First-principles data

| compound | symmetry | case | functional | result |
|---|---|---|---|---|
| Y<sub>2</sub>GaSn<sub>2</sub>As | Amm2 | -1.6% strain applied along the [100] axis | DFT (PBE) | longest distance from Y to its first shell of neighbours 3.443 Å; mean transverse strain 0.454 % |
| YScN<sub>2</sub> | C2/m | +1.6% strain applied along the [100] axis | DFT (PBEsol) | longest distance from Y to its first shell of neighbours 2.422 Å; mean transverse strain -0.306 % |
| Y<sub>2</sub>TaNbO<sub>8</sub> | C2 | (001) plane strained biaxially by -1% | DFT (PBEsol) | longest distance from Y to its first shell of neighbours 2.418 Å; strain normal to the (001) plane 0.899 % |
| YInGa<sub>4</sub>N<sub>6</sub> | Cm | (010) plane strained biaxially by +1.2% | DFT (PBE) | longest distance from Y to its first shell of neighbours 2.331 Å; strain normal to the (010) plane -0.955 % |